Computed values

Within DFT-r2SCAN, the F interstitial near the SiO2/Si(001) interface (model 2) (bonded to 2 Si (charge +1) or 1 Si (charge -1), 1.3 Å into Si from interface 1) (remark: one site in one model; a metastable level in HSE06; includes a wider rearrangement of the stack; the defect moves or rebonds away from this site; the same calculation in HSE06 missed its lab check) is found to have a transition level above valence band of Si (+1/0) of 0.38 eV.

an O vacancy with added 2 F near the interface of HfO2/SiO2 on Si(001) (model 2) (0.0 Å below the upper SiO2/Si(001) interface (interface 1), in the Si) was studied in TASK (remark: one site in one model; a metastable level in HSE06; the same calculation in HSE06 missed its lab check), where its transition level above valence band of Si (+2/+1) equals 0.09 eV.